Simulation summary

At the r2SCAN level, ordered Ga3.5Al3.5O6F [No. 2] (middle pair) shows a shortest F–F distance of 3.802 Å.